First-principles data

- bulk GaN (P63mc) in which bismuth occupies 2.78% of the nitrogen positions (impurity density 1.2×10²¹ cm⁻³), without spin-orbit coupling, periodic arrangement of neutral dopant atoms, undoped bulk r2SCAN cell dimensions: DFT (r2SCAN) (remark: not checked against measurements) theoretical Bi p gap-level centroid, E − E<sub>VBM</sub> 1.06 eV, theoretical lowest energy of the Bi-derived p level in the gap, relative to the valence band maximum 0.64 eV, theoretical top of the bismuth p in-gap level with respect to the valence-band top 1.55 eV, occupancy of the Bi p level in the band gap 100 %, share on Bi of the Bi p level in the gap 33 %